Within r²SCAN, FrK2Cu3As2 (space group R-3m) is found to have a r2SCAN band gap without spin-orbit coupling of 1.26 eV. Within r²SCAN, PuNi2GeH (space group Cmcm) is found to have a calculated energy gap of 0.0 eV. CsRb(BH4)2 (space group R-3m) was studied in r²SCAN, where its heat of formation equals -0.5 eV/atom. Pt2Ge3 (space group P21/m) was studied in r²SCAN, where its calculated SOC-corrected band gap equals 0.00 eV.